Calculated properties

Task: estimate the r2SCAN on r2SCAN+rVV10 geometries result for an O atom (bonded to H and O, and to Hf of the surface; donating an H bond to F, donating an H bond to O; one of 2 alike) of intact adsorbed H2O2 on fluorinated monoclinic HfO2(001), with 7.6 bridging F per nm² (coverage 0.95 per nm²) (remark: one of several forms of this termination; the surface is metastable, as it has a lower form; less sure, as electrons probably drifted into a level that the hole pulls down).
Answer: Bader charge of O (with the core hole, counting its charge) -0.41 e and adsorbate's gain of Bader electrons with the core hole (which overstates the charge transfer) 0.27

Q: What does r2SCAN give for a complex of La on the Zr site and an O monovacancy (LaZr–VO) in m-ZrO₂ (charge +1, on the O site with 3 Zr at 2.05 to 2.16 Å, atom: O with 4 Zr at 2.12 to 2.41 Å, 2.2 Å from the defect)?
A: The Bader charge of O (ground state) is -1.39 e and the change in the Bader charge of O (from the perfect crystal) is -0.03 e.

Q: What does r2SCAN on r2SCAN+rVV10 geometries give for a surface O atom (bonded to Si, and to Sb of the adsorbate; 0.3 Å below the adsorbate-free surface's top heavy atom) beside the adsorbed product of the step O-Sb(OEt)2* + H2O → O-Sb(OH)(OEt)* + EtOH (earlier: Sb(OEt)3 binds at O-H and loses OEt as EtOH) on α-cristobalite SiO₂(101) surface with 4.9 single silanol groups per nm² (adsorbed at an areal density of 0.61/nm²) (remark: the product may have lower forms)?
A: The Bader charge of O (ground state) is -1.48 e.